First-principles data

An O atom (of a hydroxyl; neighbours Ga at 2.00 Å (which has 5 O), In at 2.28 Å (5 O); H at 0.982 Å; 0.98 Å from the defect) at interstitial H (charge +1; as a hydroxyl; nearest metals Ga at 2.4 Å, In at 2.6 Å, Ga at 2.8 Å, Ga at 2.9 Å and Zn at 3.0 Å) in amorphous InGaZnO4 was studied in r2SCAN (remark: such values missed their lab check; a learned potential made the glass; includes a lasting rearrangement of the glass), where its ¹⁷O quadrupolar coupling constant C_Q equals 6.63 MHz and its quadrupole asymmetry parameter η equals 0.73.